Simulation summary

Calculations on the recoil ejection of Br from the surface of (100) face of silicon, 2×1 reconstructed and covered with one hydrogen per dimer atom, after 3.4 hydrogen atoms per square nanometer are swapped for bromine (kick along the outward normal to the Br atom, which has 1 Br-Si bond to the surface and is outermost, 1.18 nm² cell at 0 K, one trajectory after a recoil of 5.018 eV) with r²SCAN molecular dynamics yield a vertical rise Δz of Br at 16.19 fs of 0.54 Å, a vertical rise Δz of Br at 31.59 fs of 1.00 Å, a vertical rise Δz of Br at 53.59 fs of 1.54 Å, a vertical rise Δz of Br at 77.79 fs of 2.01 Å and a vertical rise Δz of Br at 110.79 fs of 2.51 Å.